Computed values

NiCuSrAs₂ (space group I-4m2), bismuth replacing arsenic, sublattice concentration 1/10
functional: PBE+rVV10L
remark: doubtful: it includes the strain energy of another functional's geometry
substitution energy: 0.93 eV

TaTiSi₄ (space group C2), zirconium replacing titanium, sublattice concentration 1/5
functional: LDA
remark: doubtful: it includes the strain energy of another functional's geometry
substitution energy: 0.04 eV